DFT results

CoPtO2 delafossite; r2SCAN + spin-orbit coupling (remark: not checked against measurements); electron-phonon coupling constant λ: 0.0610; transport e-ph coupling strength in the a direction, λtr,a: 0.0640; λtr along the c axis: 0.0617; ω_log: 16.8 meV